Computed values

| Compound | Symmetry | Case | Functional | Remark | Result |
|---|---|---|---|---|---|
| cubic yttrium oxide | Ia-3 | pair made of Y-site Al and Y-site Si, charge 0, spin 1/2, on the Y site with 6 O at a mean 2.28 Å and the Y site with 6 O at a mean 2.28 Å, about C1 symmetry, nucleus: Y with 6 O at 2.22 to 2.79 Å, 3.91 Å from the atom with the most spin | r2SCAN on HSE06 geometries | this charge is never the stable one | spin density integrated over the atom's Voronoi cell 0.211 electrons |
| Ruddlesden-Popper Ba5Hf4O13 | - | stress-free, space group I4/mmm, the ideal Ruddlesden-Popper cell's axes a ≤ b, single domain at 0 K and fixed strain | GGA-PBEsol | its symmetry isn't settled | static dielectric constant along a 42.8; zero-frequency dielectric constant for E ∥ b 42.8; c-axis static dielectric constant 29.0 |
| the aqueous cleavage of the Si-Ge bond of Si(GeH3)(SiH3)(OH)-GeH3 (a cluster model of SiGe) by HF | - | 3 further explicit waters, etchant at 1 mol/L, an alternative to the lowest path found, associative path | PBE0-D3(BJ)/SMD//B3LYP-D4 | this method missed its lab check; rough, as a constrained structure stands in for a saddle; ωB97M-V's barriers for Ge and SiGe are far above those from measured etch rates | maximum Gibbs energy rise from the reactants or any minimum to a later transition state at 25 °C 79.6 kJ mol⁻¹ |
| cubic boron nitride | - | pair made of N-site C and N-site C, charge +1, spin 1/2, about C2v symmetry, nucleus: B with 3 N at 1.51 to 1.53 Å, 1.93 Å from the atom with the most spin, mean of 2 alike | r2SCAN on HSE06 geometries | in a test radical the isotropic part was over 25% off the all-electron value | isotropic hyperfine parameter a for ¹¹B 0.71 MHz; dipolar hyperfine coupling T of ¹¹B (A∥ = a_iso + 2T) 3.14 MHz |
| bare α-Al2O3(0001) | - | surface O atom (bonded to 3 Al, and to S of the adsorbate; level with the adsorbate-free surface's top heavy atom) beside intact adsorbed SF4, coverage 0.73 per nm² | PBEsol ΔSCF on r2SCAN+rVV10 geometries | its lab check passed, but had no case like this; partly dissociated, with a bond stretched by over 18%; at best metastable, as a reacted form is lower | O 1s binding energy (referenced to the vacuum level of the adsorbate-free surface, calibrated to one measured line) 536.61 eV; ΔBE(O 1s) vs. the substrate peak 1.14 eV |
| BaZrO3 (perovskite, 8 f.u.) with 1 La-for-Ba and 1 Li-for-Ba substitutions | - | lowest-energy configuration found, zero stress, space group Pm, pseudocubic axes with a ≤ b ≤ c | PBEsol on r2SCAN+rVV10 geometries | this method missed its lab check | clamped-ion permittivity ε∞,a 4.90; high-frequency dielectric constant along b 4.89; c-axis electronic dielectric constant 4.86 |
| reaction Rh(MeCp)(chd)* + H* → Rh(chd)* + MeCpH* on Rh(211) precovered with 11.2 H per nm² | - | 1.78 nm² cell, MeCpH: 1-methylcyclopentadiene, chd: 1,3-cyclohexadiene | harmonic transition-state theory on r2SCAN+rVV10//rev-vdW-DF2 | the same calculation in rev-vdW-DF2 missed its lab check on clean surfaces' barriers; an adsorbate's ring lies on the surface, and has nearly left its metal; the barrier may be too low, as DFT didn't follow the whole path; only an estimate, as no saddle converged; the slab's lower magnetic state isn't used; may be too fast, as any rise to the separated fragments isn't counted | base-10 logarithm of the per-site forward rate constant in s⁻¹ at 200 °C and unit coverages 1.5; base-10 logarithm of the per-site forward rate constant in s⁻¹ at 300 °C and unit coverages 3.6; base-10 logarithm of the per-site forward rate constant in s⁻¹ at 400 °C and unit coverages 5.2 |
| SiH3N(CH3)2 at the Si-terminated (111) surface of CoSi2 precovered by 0.7 iPr-dad per nm² | - | 1.49 nm² cell, iPr-dad: 1,4-diisopropyl-1,4-diazabutadiene | RPBE//rev-vdW-DF2 | the same calculation in rev-vdW-DF2 missed its lab check on clean surfaces; it may split as it lands | adsorption energy E_ads (negative = bound) 0.27 eV |
| RuTi | Pm-3m | bound F–vacancy pair, with the vacancy on the Ti site,, 1 Ru and 4 Ti around F, after a single Ru atom has migrated from its regular site to one normally occupied by Ti | r2SCAN meta-GGA | - | d_min(F-Ru) 2.13 Å; d_min(F-Ti) 2.14 Å; off-center displacement of F from the vacancy at the nearest ideal Ru site 1.13 Å |
| freestanding (100)-oriented ZrO2 thin film 6 cation layers thick, cut from the ferroelectric orthorhombic Pca2_1 phase | - | Ps ∥ c, clean 1×2 surface supercell, 1 Be_Zr and 1 V_O per 51 Å² cell, placed in the central layers | PBEsol on r2SCAN+rVV10 geometries | not checked against measurements; the doped film is only metastable; includes a rearrangement of a face | Be solution energy with wurtzite BeO as the Be source and monoclinic ZrO2 as the sink 2.118 eV per Be; vacuum-level step change abs(ΔE_vac(doped) − ΔE_vac(undoped)) 0.19 eV |
| (111) face of bare gold | - | ordered monolayer of the alcohol C12H26O (R-OH → RO* + ½ H2, R = dodecyl), grafting density 3.92 molecules/nm², 2 per simulation cell | BEEF-vdW on rev-vdW-DF2 geometries | this kind of calculation missed its lab check; such changes were mostly too negative; without the herringbone reconstruction | work function change upon coating -0.55 eV |
| wurtzite GaN | P63mc | Li on Ga's site next to Mn on Ga's site, charge 0, spin 1, about Cs symmetry, nucleus: Ga with 4 N at 1.92 to 2.00 Å, 3.18 Å from the atom with the most spin, mean of 2 alike | DD-PBE0 on HSE06 geometries | - | ⁶⁹Ga quadrupole coupling constant 25.5 MHz; spin density integrated over the atom's Voronoi cell 0.011 electrons |
| zircon-type ZrSiO4 | - | pair made of Zr-site La and a vacant O site, charge -2, spin 1/2, about Cs symmetry, nucleus: Si with 3 O at 1.69 to 1.72 Å, 3.03 Å from the atom with the most spin | DD-PBE0 on HSE06 geometries | the isotropic part lacks core polarization | ²⁹Si Fermi contact term -125 MHz; b(²⁹Si) (A∥ = a + 2b) -9.26 MHz |
| clean GaP(110) | - | reaction PH2C(CH3)3(g) → PHC(CH3)3* + H* (dissociative adsorption; PHC(CH3)3 goes to the Ga atom and H to the P atom) at two bonded surface atoms (bare Ga and bare P), 1.25 nm² cell | rev-vdW-DF2//r2SCAN+rVV10 | not checked against measurements | reactant adsorption energy (negative if bound) -1.14 eV; ΔE_rxn (separated reactants → product) -0.84 eV |
| ScAl7N8 | Cm | Sc-site Pt, alloy with ordered site occupancies | r2SCAN meta-GGA | - | Q_Bader(Pt), q = +3 1.17 e; Q_Bader(Pt), q = +2 1.02 e; Q_Bader(Pt), q = +1 0.84 e; Q_Bader(Pt), q = 0 0.62 e; Q_Bader(Pt), q = -1 0.26 e; Q_Bader(Pt), q = -2 -0.16 e |
| rutile tin dioxide | P42/mnm | Sn-site Pd, +1 charge state, S = 1/2, near-C2v symmetry | PBEsol on HSE06 geometries | - | net unpaired spin on all oxygen atoms combined 0.78 electrons; net unpaired spin on all palladium atoms combined 0.24 electrons; net unpaired spin on all tin atoms combined -0.02 electrons |
| the reaction SiF3* → SiF2* + F* on Pt(111) | - | - | r2SCAN+rVV10//rev-vdW-DF2 | not checked against measurements | reaction energy for separately adsorbed reactants and products 1.50 eV |
| antiferrodistortive strontium titanate | - | Ti-site Ir, net magnetization 1 μB (q = 0), 0 μB (q = -1) | HSE06 + one-dimensional multiphonon theory | the carrier changes its orbital on the way; depends on the cell's size; may include a distortion of the host itself; from an extrapolated curve; other routes probably dominate; such values missed their lab check badly, and real capture can be far faster | direct multiphonon hole capture cross-section at 300 K, charge state -1 8.5e-19 cm²; direct multiphonon hole capture cross-section at 150 K, charge state -1 6.8e-19 cm²; direct multiphonon hole capture cross-section at 450 K, charge state -1 1.6e-18 cm²; hole capture coefficient Cp at 300 K by direct multiphonon capture, initial charge state -1 5.5e-12 cm³/s; local Arrhenius activation energy of the cross-section for capturing a hole at charge -1, near 300 K 0.03 eV |
| the gas-phase reaction InH2(SiH3) → InH(SiH3) + H | - | - | a collision-limit estimate on ωB97M-V//PBE0-D3(BJ) | not checked against measurements | log₁₀ of the upper-bound high-pressure-limit rate coefficient in s⁻¹ at 200 °C -16.3; log₁₀ of the upper-bound high-pressure-limit rate coefficient in s⁻¹ at 300 °C -10.6; log₁₀ of the upper-bound high-pressure-limit rate coefficient in s⁻¹ at 400 °C -6.5 |
| nonpolar orthorhombic Pbcn Hf0.5Zr0.5O2 co-doped with 3.12% Sc on the cation sublattice and 1.56% H on the anion sublattice | - | stress-free, Zr16Hf15ScO63H SQS supercell, one configuration | HSE06 on r2SCAN+rVV10 geometries | not checked against measurements | highest occupied level relative to that of the polar Pca2_1 phase, aligned at the anions -0.29 eV; conduction-band offset relative to the polar Pca21 phase (anion-aligned) 0.10 eV |
| hafnium oxide (HfO2) | Pca21 | pair made of Hf-site Sr and Hf-site Sr, charge -1, spin 1/2, about C1 symmetry, nucleus: Hf with 7 O at 2.02 to 2.29 Å, 3.99 Å from the atom with the most spin | r2SCAN on HSE06 geometries | the electron may be partly the host's own | spin density integrated over the atom's Voronoi cell 0.011 electrons |
| Si(100)-(2×1) with F-saturated dimers (1 F on each dimer Si) | - | one impact of a neutral 75 eV Ar atom, normally incident, offset 0.1 Å from the centre of the widest interatomic gap at the top, straight-line path 1.89 Å from one Si 1.2 Å below the top and 0.15 Å from a second Si 2.5 Å below the top, Ts = 0 K, depth positive into the host from its highest atom, negative above | r2SCAN molecular dynamics | one trajectory, not a mean | kinetic energy (KE) of the substrate atoms at a simulation time of 21.3 fs 0.21 eV; kinetic energy (KE) of the substrate atoms at a simulation time of 25.1 fs 3.04 eV; kinetic energy (KE) of the substrate atoms at a simulation time of 26.9 fs 14.94 eV; kinetic energy (KE) of the substrate atoms at a simulation time of 87.1 fs 50.52 eV; kinetic energy (KE) of the substrate atoms at a simulation time of 211.9 fs 7.95 eV; kinetic energy (KE) of the substrate atoms at a simulation time of 336.9 fs 5.11 eV |
| OH-covered β-Ga2O3(010) (terminal hydroxyl density 5.8 nm⁻², bridging hydroxyl density 5.8 nm⁻²) | - | N atom (in C9H17N2Zr; bonded to 2 C and Zr) of the adsorbed product of the step O-H* + ZrCp(NMe2)3 → O-Zr(C5H5)(NMe2)2* + HNMe2, at a coverage of 0.73/nm² | PBEsol ΔSCF on r2SCAN+rVV10 geometries | its lab check passed, but had no case like this; the product may have lower forms | N 1s binding energy (referenced to the vacuum level of the adsorbate-free surface, calibrated to one measured line) 402.63 eV |
| dimolybdenum carbide (Mo2C) | Pbcn | Ag at an interstitial site | RPBE on r2SCAN geometries | not checked against measurements | dissolution energy of Ag, referenced to bulk Ag 6.90 eV |